First-principles data

Pt3MnCa2 (R-3m) by r²SCAN -> sizes of spin moments (with spin-orbit coupling, Mn) 3.92 μB
IrCo2Nb (Ama2) by r²SCAN -> sizes of spin moments (with spin-orbit coupling, Co) 1.31 μB
HfCo4Al (F-43m) by r²SCAN -> sizes of spin moments (with spin-orbit coupling, Hf) 0.27 μB, sizes of spin moments (with spin-orbit coupling, Co) 1.55 μB, net spin moment (with spin-orbit coupling) 5.34 μB per formula unit
VHgCsBr6 (C2) by r2SCAN+U+rVV10 -> sizes of spin moments (with spin-orbit coupling, V) 1.84 μB
GaPdCoHf (F-43m) by r²SCAN -> sizes of spin moments (with spin-orbit coupling, Co) 1.64 μB
Sn2Rh4Ni2B (I4/mmm) by r²SCAN -> sizes of spin moments (with spin-orbit coupling, Ni) 0.33 μB, net spin moment (with spin-orbit coupling) 0.95 μB per formula unit
CsHgFe2Cl8 (C2) by r2SCAN+U+rVV10 -> sizes of spin moments (with spin-orbit coupling, Fe) 3.71 μB, net spin moment (with spin-orbit coupling) 8.99 μB per formula unit
NaCm(SeO4)2 (P-1) by r²SCAN -> sizes of spin moments (with spin-orbit coupling, Cm) 6.28 μB
PuAcCaO6 (P-31c) by r²SCAN -> sizes of spin moments (with spin-orbit coupling, Pu) 1.07 μB
MnWHf (Imma) by r²SCAN -> sizes of spin moments (with spin-orbit coupling, Mn) 2.25 μB
Ga2HgCsBr8 (R-3) by r2SCAN+rVV10 -> sizes of spin moments (with spin-orbit coupling, Hg) 0.39 μB
AgCrSnSe2S2 (Imm2) by r²SCAN -> sizes of spin moments (with spin-orbit coupling, Cr) 2.81 μB